ωB97M-V//ωB97X-D3(BJ) gives the Al(C2H4)(C2H5)2 + CH4 abstraction channel of the gas-phase Al(C2H5)3 + CH3 reaction (remark: this method missed its lab check on activation energies) an activation enthalpy at 298 K (from separated reactants, doublet path) of 39.4 kJ/mol. ωB97M-V/SMD//B3LYP-D4 with 12 explicit outer waters predicts that the aqueous-phase conversion of [Cd(HO2)(H2O)5]⁺ to [Cd(H2O2)(OH)2(H2O)3] with release of H⁺ (ligand, in any protonation state: peroxide) (remark: this method missed its lab check; the method's mean absolute error on like measurements is 1.6 log units; a species often fell apart among outer waters) has a pKa at 25 °C of 10.0 and a standard Gibbs energy of reaction at 25 °C of 56.9 kJ/mol. B3LYP-D4/C-PCM with no outer waters gives aqueous C2H2N3⁻ (singlet; ligand, in any protonation state: 1,2,4-triazole) a highest harmonic wavenumber of 3214 cm-1. transition-state theory on rev-vdW-DF2//r2SCAN+rVV10 gives AlCl3 adsorbed on a full inhibitor layer of aniline (bound by aniline → C6H6N* + ½ H2; 2.0 per nm²), less one molecule per cell, on W (110), bare (lateral cell area: 1.48 nm²) (remark: not checked against measurements; with estimated vibrations) a Arrhenius activation energy of molecular desorption (250 °C) of 2.71 eV, a log10 of the rate constant of molecular desorption in s⁻¹ (150 °C) of -15.6, a log10 of the rate constant of molecular desorption in s⁻¹ (250 °C) of -9.4 and a log10 of the rate constant of molecular desorption in s⁻¹ (350 °C) of -5.2. r2SCAN on r2SCAN+rVV10 geometries gives one Ar atom in a-ZrO2 (at the migration bottleneck of one glass model, inside a ring with 5 Zr and 5 O members, centred 0.95 Å from the nearest atom before gas insertion, tightest contact 2.41 Å from guest Ar to host O) (remark: not checked against measurements; a learned potential made the glass; bonds of the glass change; a lower path may be missing) a barrier to permeation (highest point of the easiest path through the glass, relative to the free gas) of 5.46 eV and a barrier to diffusion (highest point of the easiest path through the glass, relative to the lowest site) of 4.00 eV. PBEsol on HSE06 geometries gives a substitutional aluminum impurity at the gallium site paired with an oxygen self-interstitial in monoclinic Ga2O3 (charge -1, spin 1/2, on the Ga site with 6 O at a mean 2.00 Å, about C1 symmetry, nucleus: Ga with 5 O at 1.87 to 2.00 Å, 2.0 Å from the atom with the most spin) (remark: this charge is never the stable one) a quadrupole coupling eQVzz/h of ⁶⁹Ga of -16.6 MHz and a net spin on the atom (in its Voronoi cell) of -0.007 electrons. r2SCAN on HSE06 geometries gives a substitutional germanium impurity at the nitrogen site in wurtzite GaN (charge +2, spin 3/2, about C3v symmetry, nucleus: N with 4 Ga at 1.90 to 1.96 Å, 3.32 Å from the atom with the most spin, mean of 3 alike) (remark: in a test radical the isotropic part was over 25% off the all-electron value) an isotropic ¹⁴N hyperfine coupling a of 3.79 MHz and an axial ¹⁴N hyperfine coupling b (A∥ = a + 2b) of 1.51 MHz. r2SCAN ΔSCF predicts that a Zn atom (neighbours O at 1.94, 2.04 and 2.10 Å; H at 1.66 Å; nearest metal Ga at 3.00 Å; 1.59 Å from the defect) at an O vacancy holding one H (charge -1; as H on metal; the missing O was bonded to 2 In and 2 Zn; nearest metals Zn at 1.6 Å, Zn at 2.2 Å, In at 2.3 Å, In at 2.6 Å and Zn at 3.1 Å) in amorphous InGaZnO4 (remark: not checked against measurements; a learned potential made the glass; it may ionize in a larger cell; metals trap two of the electrons, and in HSE06 such forms are almost never as stable as charge +1; includes a lasting rearrangement of the glass; without the cell's charged background, about 0.2 eV higher per unit of positive charge) has a core-level Zn 2p binding-energy shift (relative to its element's mean in the defect-free film) of 0.53 eV. CCSD(T)//ωB97X-D3(BJ) gives the gas-phase ion-pair formation e⁻ + CH3C≡CH → C2H⁻ + CH3⁺ + e⁻ (parent molecule: propyne) (remark: not checked against measurements) a thermochemical threshold energy at 0 K of 12.20 eV. r2SCAN predicts that H_O (one H on an O site) in amorphous In-Ga-Zn oxide with In:Ga:Zn = 1:4:1 (total charge 0, r(Ga–H) = 1.57 Å, r(H···O) = 2.39 Å to the nearest O) (remark: a learned potential made the glass) has a Bader charge of H of -0.46 e. HSE06 (partly with r2SCAN force constants) + T-matrix and Boltzmann transport predicts that a substitutional calcium impurity at the silicon site in 4H-SiC (4H, site Si_k, q = +1, 2S = 3, n_def = 1 × 10²⁰ cm⁻³, no phonon-carrier scattering, directional avg.) (remark: the same calculation in r2SCAN missed its lab check on dopants that give free carriers; the defect's scattering is probably a little low; leaves out scattering by the defect's spin or reorientation; from a small supercell, whose images affect the defect strongly) has a reduction of the lattice thermal conductivity at 300 K of 66 % and an added thermal resistivity at 300 K of 4.1 m K/kW. harmonic transition-state theory on r2SCAN+rVV10//rev-vdW-DF2 predicts that the reaction Ta(CO)4* → Ta(CO)3* + CO* on Si-terminated TaSi2(10-12) (remark: the same calculation in rev-vdW-DF2 missed its lab check on barriers; the barrier may be too low, as DFT didn't follow the whole path) has a log10 of the backward rate constant in s⁻¹ (300 °C, per site at unit coverages) of 3.4. r2SCAN+rVV10 gives single platinum adatom on suspended monolayer WSe2 (1H polytype) without defects (at its landing site) (remark: this method missed its lab check) a distance from the sheet's mid-plane of 2.77 Å. RPBE predicts that a substitutional beryllium impurity at the aluminum site in L12 Al3Sc (#221) (remark: not checked against measurements) has a lowest principal value of the elastic dipole (positive if it expands the crystal) of -3.3 eV, a middle principal value of the elastic dipole (positive if it expands the crystal) of -3.3 eV and a highest principal value of the elastic dipole (positive if it expands the crystal) of -3.0 eV. r2SCAN+rVV10 with HSE06 band edges predicts that a ruthenium interstitial in α-SnO (#129) (remark: a lower state may be missing; a further charge may be stable; this method missed its lab check) has a lowest stable charge of 0.00 e. LDA on r2SCAN+rVV10 geometries gives a short-circuited Pt(111)/wurtzite Al0.86Sc0.14N(0001)/Pt(111) capacitor (8 cation layers, ordered zigzag chains of the minority cation, mismatch taken up by straining the fcc Pt, abrupt interfaces, no domain walls) (remark: not checked against measurements) an out-of-plane electric field in the film (negative if it opposes the polarization) of 1.0 MV/cm.